Compound; Space group; Method; Shear sound speed (polycrystalline) [km/s]; ΘD (elastic) [K]
AuRhWV; Pmmm; DFT-PBEsol; 2.911; 396.6
IrRuCo2Sc2; C2/m; MACE-MPA-0 (machine-learned potential); 2.501; 337.9
Ta2ZrHfN2; Imma; PET-OMat-S (machine-learned potential); 2.829; 386.3
Pd3CoNb2; C2; DFT-r2SCAN; 2.490; 339.0
Zn4RuMn; P4/mmm; DFT-PBEsol; 2.414; 340.9
Al4N3P; Pmm2; HSEsol; 5.546; 797.6
Ni2Pt5Co; I4/mmm; EAM (force field); 1.951; 276.2
PbBaC4N4S4; C2; PET-OMAD-S (machine-learned potential); 1.853; 226.6